DFT results

Ni(iPr-dad) adsorbed on Ni/Si-terminated NiSi(010) (axes b < a < c), iPr-dad: 1,4-diisopropyl-1,4-diazabutadiene by rev-vdW-DF2 (remark: the surface itself rearranges) => shortest Ni–Si bond length between adsorbate and surface 2.25 Å, shortest adsorbate-surface Ni-Ni bond length 2.45 Å, shortest N–Si bond length between adsorbate and surface 1.76 Å, longest intra-adsorbate C-C bond length 1.53 Å, Ni–N bond distance in the adsorbate 2.09 Å, longest C-N bond length in the adsorbate 1.52 Å
Ni(CH2CHCH2)2 on δ-Ni2Si(100) in the b < a < c setting, Ni-terminated, precovered with I (4.8 nm⁻²), 1.05 nm² surface supercell by rev-vdW-DF2 (remark: close to its periodic image, so may depend on the cell's size) => shortest Ni–Si bond length between adsorbate and surface 2.34 Å, shortest adsorbate-surface Ni-Ni bond length 2.69 Å, shortest C–Ni bond length between adsorbate and surface 2.02 Å, longest Ni-C bond length in the adsorbate 2.22 Å, longest intra-adsorbate C-C bond length 1.43 Å